DFT results

alpha-quartz silica, arsenic–phosphorus complex (AsSi–PSi), charge -1, spin 1/2, about C1 symmetry, nucleus: P with 4 O at 1.45 to 1.57 Å, part of the defect, 3.87 Å from the atom with the most spin by DD-PBE0 on HSE06 geometries (remark: this charge is never the stable one; the isotropic part lacks core polarization) → ³¹P isotropic hyperfine interaction a$_{iso}$ 18.4 MHz, dipolar ³¹P hyperfine coupling T (A∥ = A$_{iso}$ + 2T) 2.04 MHz
amorphous indium-gallium oxide (1:2 In:Ga), O atom (bonded to 2 In and 2 Ga at 1.96 to 2.18 Å), quenched sample no. 1, free of defects by r2SCAN (remark: such values missed their lab check; a learned potential made the glass) → ¹⁷O quadrupolar coupling constant C_Q -3.30 MHz, electric field gradient asymmetry parameter 0.57
clean Cu(111) surface after uptake of 9.1 Br atoms/nm², 0.66 nm² surface cell by RPBE//r2SCAN+rVV10 (remark: a rebuilt layer, which a real surface needn't reach; r2SCAN+rVV10 missed its lab check on level shifts) → WF 6.16 eV, Φ(modified) − Φ(unmodified) 1.50 eV
HCOOH* → HCOO* + H* on Rh(111) already carrying 6.0 × 10¹⁴ Cl adatoms/cm², surface cell area 1.01 nm² by rev-vdW-DF2 (remark: this method missed its lab check on clean surfaces' barriers; any barrier to entering the layer is left out) → E$_a$,app (from the gas-phase reactant) -0.15 eV
a-Si:H with 10 at.% H (H$_{12}$Si$_{108}$ model), reaction Si-H + HF → Si-F + H2 of one molecule with one Si-H bond, at one 1.5 Å bond picked as typical, with the attacked Si bonded to H at 1.50, Si at 2.30, Si at 2.30 and Si at 2.36 Å, and the leaving H to 1 Si, with the molecule beside it, before it reacts by r2SCAN+rVV10 (remark: a learned potential made the glass) → Bader atomic charge Q of the attacked silicon centre 0.43 e, net Bader charge on the departing H -0.65 e, Bader charge on the F atom of the molecule -0.78 e, Bader charge q(H) of the transferred atom 0.73 e
O_i defect in amorphous In-Ga-Zn oxide, cation ratio In:Ga:Zn = 2:1:2, at a site where it rests at charge 0 as a peroxide ion, with O bonded to Ga at 1.88 Å, Zn at 2.01 Å, and O bonded to In at 2.12 Å, Zn at 2.16 Å, In at 2.50 Å by r2SCAN (remark: a learned potential made the glass; not checked against measurements, and a related check on crystals missed; a single hole may be bound too weakly; one site in one model) → effective electron–electron correlation energy U -0.36 eV
free pair of neutral fluorine and yttrium atoms, lowest state identified, spin-unrestricted SCF by scalar-relativistic ωB97M-V (remark: unlike r2SCAN's) → net number of unpaired spins at a separation of 0.3 Å 2, net number of unpaired spins at a separation of 0.35 Å 2, net number of unpaired spins at a separation of 0.4 Å 2, net number of unpaired spins at a separation of 0.45 Å 2, net number of unpaired spins at a separation of 0.5 Å 2, net number of unpaired spins at a separation of 0.6 Å 2
gas-phase ion-pair formation e⁻ + HNEt2 → CH3CHNHCH2CH3⁺ + H⁻ + e⁻, parent molecule: diethylamine by PBE0-D3(BJ)//ωB97X-D3(BJ) (remark: not checked against measurements) → reaction threshold energy from thermochemistry at 0 K 8.37 eV
CoAl(110) slab with one Br atom substituted at the Al site 2.1 Å below its Al/Co-terminated surface by r2SCAN+rVV10 on rescaled rev-vdW-DF2 geometries (remark: the same calculation in rev-vdW-DF2 missed its lab check on pure metals; the slab may have a lower magnetic state) → formation energy of substitutional Br on the Al site relative to HBr(g) − 1/2 H$_2$(g) and Al(s) 5.33 eV, impurity segregation energy, E(this site) − E(same site type 4.1 Å deep) -1.02 eV
niobium (Nb) (space group Im$\bar{3}$m, no. 229), interstitial nitrogen diffusion, path: the lowest for long-range travel by r2SCAN (remark: an unconfirmed saddle; the same calculation in PBEsol missed its lab check) → lowest principal value of the elastic dipole difference, saddle point minus orientation-averaged ground state (positive = expansive) -1.0 eV, second-largest eigenvalue of the migration dipole tensor P$_{sad}$ − ⟨P$_{gs}$⟩, ground state averaged over its orientations, positive sign for dilation 4.4 eV, highest principal value of the activation elastic dipole tensor (saddle point minus orientation-averaged ground state, positive for expansion) 4.4 eV
bare Pt(111) surface, reaction HfCpCl3 → C5H4Cl3Hf* + H* (by C-H scission; HfCpCl3 = trichloro(cyclopentadienyl)hafnium), 1.07 nm² supercell by r2SCAN+rVV10 (remark: not checked against measurements; its electronic state is in doubt) → reaction energy from the separated reactants to the adsorbed products, with the surface annealed -2.16 eV
amorphous In2O3, O atom (bonded to 3 In at 2.07 to 2.12 Å), defect-free, quenched sample 1 by LAK on r2SCAN geometries (remark: such values missed their lab check; a learned potential made the glass) → ¹⁷O quadrupolar coupling constant C_Q 5.09 MHz
insertion reaction SiCl(CH$_3$)$_3$ + SiH$_2$ → CH$_3$SiH$_2$SiCl(CH$_3$)CH$_3$ in the gas phase by ωB97M-V//ωB97X-D3(BJ) → Eckart tunnelling correction κ for the highest-energy TS at 100 °C 1.1, Eckart tunnelling correction κ for the highest-energy TS at 200 °C 1, Eckart tunnelling correction κ for the highest-energy TS at 300 °C 1, Eckart tunnelling correction κ for the highest-energy TS at 400 °C 1
Σ15 (5-12)[11-2] symmetric tilt grain boundary in diamond-cubic C by r2SCAN (remark: a lower structure may exist) → distance from the center of the largest interstitial hole to the nearest nucleus 1.84 Å
amorphous MoO3 with 4.1 OH per nm² (a model of molybdenum's native oxide), reaction C3H9Si* + H2O → C3H10OSi + H* at a full inhibitor layer of (dimethylamino)trimethylsilane (bound by SiMe3(NMe2) + H* → SiC3H9* + C2H7N; 2.7 per nm²), 1.46 nm² cell by r2SCAN+rVV10 (remark: this method missed its lab check on layers' densities and losses; an approximate top, which may be no true saddle; one patch of a glass that a learned potential made) → E$_a$ from the adsorbed state 1.29 eV, E$_{TS}$ − E(separated reactants) 0.84 eV
reaction Ru(cymene)(chd)* → Ru(cyclo[C(C(CH3)2)CHCHC(CH3)CHCH])(chd)* + H* on Ru(0001), chd: 1,3-cyclohexadiene, cymene: p-cymene by r2SCAN+rVV10//rev-vdW-DF2 (remark: the same calculation in rev-vdW-DF2 missed its lab check) → barrier height from the adsorbed reactant to the transition state 0.25 eV, E$_a$,app (from the gas-phase reactant) -2.09 eV